Task: estimate the DFT (PBEsol) result for rhombohedral lanthanum aluminate.
Answer: mean electron effective mass 0.79 m_e

Task: estimate the r2SCAN meta-GGA result for monoclinic Ru₂Nb₂C₃ (C2/m) (-1% isotropic strain within the (010) plane).
Answer: longest distance from C to its first shell of neighbours 2.248 Å and strain normal to the (010) plane 0.821 %

Task: estimate the HISS+SOC result for trigonal Sn₃Ge₂Si₇ (P3m1) (under biaxial strain of +2% in the (112̄0) plane, other dimensions fixed).
Answer: theoretical smallest direct gap 0.709 eV

Q: What does GW (G0W0 from PBE) give for tetragonal CdZn₂O₃ (I4̄m2)?
A: The theoretical band gap is 0.90 eV.

Q: What does OFR2 give for tetragonal VMn₂Ge (P4/mmm) (under biaxial strain of +2.4% in the (100) plane, other dimensions fixed) (remark: doubtful)?
A: The density of states within about 0.2 eV of the Fermi level is 0.549 states/eV per atom, the mean Fermi velocity is 2.514 10⁵ m/s, the spin polarisation near the Fermi level is -87.69 %, the largest spin moment on one atom is 0.958 μB, the energy relative to the unstrained cell is 19.22 meV/atom and the mean in-plane stress, positive in tension is 11.27 GPa.

Task: estimate the r2SCAN meta-GGA result for triclinic V₃Se₄ (P1̄) (ε_[001] = +0.75%, uniaxial) (remark: doubtful: it relaxed to a cell whose proportions differ from the given one's by over 8%).
Answer: net magnetic moment 0.57 μB/atom

Task: estimate the HSE06 hybrid DFT result for GaAl3P3As (R3m).
Answer: mean electron effective mass 0.32 m_e

Task: estimate the HSE06 hybrid DFT result for HgWO4 (I41/a).
Answer: theoretical smallest direct gap 3.519 eV

Q: What does r2SCAN meta-GGA give for ZrNb2Ti3Ge2Si (Amm2)?
A: The lattice constant a is 3.659 Å, the lattice constant b is 11.98 Å, the lattice constant c is 6.879 Å, the density is 6.542 g/cm³, the mean distance to the nearest neighbour is 2.616 Å and the shortest distance from Ge to its first shell of neighbours is 2.608 Å.

Q: What does rev-vdW-DF2 give for trigonal ordered In₀.₆₂₅Ga₀.₃₇₅Se₀.₈₇₅S₀.₁₂₅ (P3m1) (P = 1 GPa)?
A: The volume is 26.7 Å³/atom.

Task: estimate the DFT-LDA result for orthorhombic CoCu₄Al₇ (Cmm2) (remark: doubtful: it includes the strain energy of another functional's geometry).
Answer: formation energy -0.15 eV/atom

Task: estimate the DFT (PBEsol) result for trigonal LiRhSe₂ (P3̄m1).
Answer: formation energy -0.76 eV/atom